DFT results

| formula | symmetry | case | theory | remark | enthalpy of formation [eV per atom] | measured |
|---|---|---|---|---|---|---|
| delta-vanadium pentoxide | - | - | PBEsol | doubtful: it includes the strain energy of another functional's geometry | -2.3 | V2O5 (Pmmn): formation enthalpy = -1559 kJ/mol (298 K) |
| Fe2Co3Ni3 | R-3m | - | RPBE | doubtful: it includes the strain energy of another functional's geometry | 0.1 | - |
| CuAl3 | Pm-3m | - | MACE-MPA-0 (machine-learned potential) | - | 0.0 | - |
| Li2NbBiO6 | R3 | R3 order with 50% unlike pairs | MACE-MPA-0+D3(BJ) (machine-learned potential) | - | -1.9 | - |
| AuAgSc2 | Fm-3m | - | r2SCAN | doubtful: it includes the strain energy of another functional's geometry | -0.6 | - |
| HfTiC2 | R-3m | - | PBEsol | - | -0.9 | - |
| Pb2Si3C3Sn2 | R3m | - | r²SCAN+rVV10 | - | 0.3 | - |
| TaNb3Se8 | P2/m | - | SevenNet-0 (machine-learned potential) | - | -0.6 | - |